Simulation summary

1. AuAg2Se2 [C2/m]: DFT-PBEsol average distance from the Se site to its 4 nearest neighbors 2.565 Å
2. monoclinic CdCu2SiSe2Te2 [C2]: DFT-r2SCAN average distance from the Se site to its 4 nearest neighbors 2.468 Å
3. monoclinic MnCdSe2 [Cm]: DFT-r2SCAN average distance from the Se site to its 4 nearest neighbors 2.600 Å
4. monoclinic SnCdCu2Se4 [C2]: rev-vdW-DF2 average distance from the Se site to its 4 nearest neighbors 2.710 Å
5. monoclinic Zn2CdMg3Se6 [Cm]: DFT-HSE06 average distance from the Se site to its 4 nearest neighbors 2.555 Å